formula & symmetry & functional & volume [Å³ per atom] \\
\hline
Cd2HgS3 & P3m1 & Stillinger-Weber (force field) & 24.9 \\
In4Al2P2Sb3As & #6 & PET-OMAD-S (machine-learned potential) & 28.2 \\
Cu3Ga8Ge4 & #5 & r2SCAN+rVV10 & 16.7 \\
NaLiCa2Tl2Sn2 & P-4m2 & r2SCAN+D3(BJ)-ATM & 26.0 \\
SrPt2SnAs & #11 & DFT (PBEsol) & 21.0 \\
Hf3Ti2C2N3 & #44 & PET-OMat-S (machine-learned potential) & 11.2 \\
Sr8Cd2In2Sn3Si & Fmm2 & DFT (PBEsol) & 33.3 \\
YPtZnAl2 & #107 & DFT (PBEsol) & 18.2 \\
TiV2Ta3Ge3 & #38 & optPBE-vdW & 15.9 \\
LaU3As4 & #221 & DFT (PBEsol) & 24.3 \\
AlGeP & #156 & PET-OMAD-S+D3(BJ) (machine-learned potential) & 20.7 \\
VW3B8 & #191 & r2SCAN meta-GGA & 8.5 \\